Calculated properties

Ge6 Hf3 Ni7 Zr1 (R-3m) was studied in GGA-PBEsol (remark: doubtful: it includes the strain energy of another functional's geometry), where its excess enthalpy over a mechanical mixture of Im-3m Hf4Ni7Ge6 and Im-3m Zr4Ni7Ge6 equals -0.812 meV per atom.